With PBEsol on HSE06 geometries, we obtain for a S-for-O substitution paired with a S-for-O substitution in quartz (silicon(IV) oxide) (#154) (charge +1, spin 1/2, about C2 symmetry, nucleus: S with 2 Si at 2.13 to 2.15 Å, part of the defect and with the most spin, mean of 2 alike) a ³³S quadrupolar coupling constant CQ of 13.8 MHz and a net spin within the atom's Voronoi cell of 0.418 electrons.